{"formula": "PdK2C2", "sg": "P-3m1", "case": "-2.25% biaxial strain in (10-10), no Poisson relaxation", "xc": "PET-OMAD-S (machine-learned potential)", "E(ε) − E(0) [meV atom⁻¹]": 13.35, "mean biaxial stress (tension positive) [GPa]": -4.271}
{"formula": "Cd2Zn2Se3Te", "sg": "Cm", "case": "-4.5% biaxial strain in the (001) plane, other dimensions held", "xc": "r2SCAN meta-GGA", "remark": "doubtful", "E(ε) − E(0) [meV atom⁻¹]": 45.15}
{"formula": "Sn3Si", "sg": "P-4m2", "case": "ε_biax = -3% in the (100) plane", "xc": "PBE+SOC", "E(ε) − E(0) [meV atom⁻¹]": 16.90, "mean biaxial stress (tension positive) [GPa]": -2.790}
{"formula": "Hg4Te3Se", "sg": "P-43m", "case": "uniaxial strain ε = +1.6% along [110]", "xc": "DFT-LDA", "E(ε) − E(0) [meV atom⁻¹]": 0.929, "uniaxial tensile stress (negative in compression) [GPa]": 0.628}
{"formula": "In3GaO6", "sg": "R3", "case": "+3% biaxial strain in the (0001) plane, other dimensions held", "xc": "DFT (PBE)", "remark": "doubtful", "E(ε) − E(0) [meV atom⁻¹]": 25.73}
{"formula": "PbGe7", "sg": "P3m1", "case": "uniaxial strain ε = +1% along [0001]", "xc": "SevenNet-0 (machine-learned potential)", "E(ε) − E(0) [meV atom⁻¹]": 0.246, "uniaxial tensile stress (negative in compression) [GPa]": 0.277}
{"formula": "Cs2HF", "sg": "R-3m", "case": "uniaxial strain ε = -1.2% along [0001]", "xc": "DFT (PBE)", "E(ε) − E(0) [meV atom⁻¹]": 0.327, "uniaxial tensile stress (negative in compression) [GPa]": -0.209}
{"formula": "Sn2GeSi7", "sg": "R3m", "case": "ε_biax = -1.5% in the (0001) plane", "xc": "PET-OMAD-S (machine-learned potential)", "E(ε) − E(0) [meV atom⁻¹]": 4.737, "mean biaxial stress (tension positive) [GPa]": -2.272}